First-principles data

Crystal, Symmetry, System, Functional, Remark, Result
ZB gallium arsenide, -, "pair made of tellurium replacing arsenic and zinc replacing gallium, in the q = 0 charge state", r2SCAN meta-GGA, such values missed their lab check; one k-point can split like atoms by about 0.3 eV, average change in arsenic 3d binding energy from its perfect-crystal value for 3 atoms 3.0 Å from the defect center (initial-state approximation) -0.30 eV
cubic BAs, F-43m, "Bi on B's site, charge +2", r2SCAN meta-GGA, such values missed their lab check; one k-point can split like atoms by about 0.3 eV, average change in arsenic 3d binding energy from its perfect-crystal value for 4 atoms 2.5 Å from the defect center (initial-state approximation) 1.35 eV